First-principles data

When SnSe doped to 10^18.93 cm⁻³ with sodium and grown at 345 °C with the anion chemical potential a fraction 1 of the way from the anion-poor to the anion-rich limit is calculated with r2SCAN (remark: an upper limit), the log₁₀(compensating charge density/cm⁻³) is 12.